{"compound": "YMn2Sn2", "space_group": "#139", "method": "DFT-r2SCAN", "remark": "not the ground state", "heat of formation [eV per atom]": -0.36}
{"compound": "Ag6Al", "space_group": "C2/m", "method": "MACE-MPA-0 (machine-learned potential)", "heat of formation [eV per atom]": -0.04}
{"compound": "YLuO3", "space_group": "#155", "method": "r2SCAN+D3(BJ)-ATM", "heat of formation [eV per atom]": -3.87}
{"compound": "VCu", "space_group": "#221", "method": "DFT-HSE06", "heat of formation [eV per atom]": 0.35}
{"compound": "Hg4MgS4Te", "space_group": "#44", "method": "BEEF-vdW", "heat of formation [eV per atom]": -0.32}
{"compound": "BaS3", "space_group": "Aea2", "method": "DFT-r2SCAN", "heat of formation [eV per atom]": -1.27}
{"compound": "HfSi3C4", "space_group": "#160", "method": "PET-OMAD-S (machine-learned potential)", "heat of formation [eV per atom]": -0.10}
{"compound": "Zr3Bi2", "space_group": "#166", "method": "DFT-HSE06", "heat of formation [eV per atom]": -0.34}
{"compound": "Al2Se2Te", "space_group": "Immm", "method": "DFT-HSE06", "heat of formation [eV per atom]": -0.66}
{"compound": "WCrB2", "space_group": "Amm2", "method": "OFR2", "heat of formation [eV per atom]": -0.41}
{"compound": "CsAuPbTe2", "space_group": "#67", "method": "optB88-vdW", "heat of formation [eV per atom]": -0.57}
{"compound": "Mg2AuZn3", "space_group": "#166", "method": "r2SCAN+SOC", "heat of formation [eV per atom]": -0.30}
{"compound": "Mg3Cd4S5Se2", "space_group": "#160", "method": "MACE-MPA-0 (machine-learned potential)", "heat of formation [eV per atom]": -0.93}
{"compound": "Ag6In", "space_group": "#12", "method": "MACE-MPA-0 (machine-learned potential)", "heat of formation [eV per atom]": -0.04}
{"compound": "CsK2RbAu2P2", "space_group": "#6", "method": "DFT-r2SCAN", "heat of formation [eV per atom]": -0.57}
{"compound": "InAl3P4", "space_group": "#8", "method": "DFT-PBEsol", "heat of formation [eV per atom]": -0.48}
{"compound": "TaPd2", "space_group": "#63", "method": "DFT (LDA)", "heat of formation [eV per atom]": -0.47}
{"compound": "Ba2Ir2RhAuB4", "space_group": "#21", "method": "DFT-HSE06", "heat of formation [eV per atom]": -0.36}
{"compound": "Au3Zn2Al", "space_group": "#65", "method": "SG4", "heat of formation [eV per atom]": -0.27}
{"compound": "SrGeAs2O8", "space_group": "#12", "method": "mBEEF", "heat of formation [eV per atom]": -1.96}
{"compound": "Ca3SeC3", "space_group": "Cmmm", "method": "optB86b-vdW", "heat of formation [eV per atom]": -0.65}
{"compound": "Cs2Ag2HfS4", "space_group": "C222", "method": "rSCAN", "remark": "doubtful: it includes the strain energy of another functional's geometry", "heat of formation [eV per atom]": -1.23}
{"compound": "Fe6SiGe2", "space_group": "P-62m", "method": "DFT-PBEsol", "heat of formation [eV per atom]": -0.23}
{"compound": "KTlPdCl3Br", "space_group": "#6", "method": "rVV10", "heat of formation [eV per atom]": -1.22}